Simulation summary

formula, space group, case, theory, largest local magnetic moment (spin contribution) [μB]
Cr1 Ra1 S2, "P4/nmm, no. 129", magnetic moments reversed on every other (100) plane, v2-sregTM, 3.457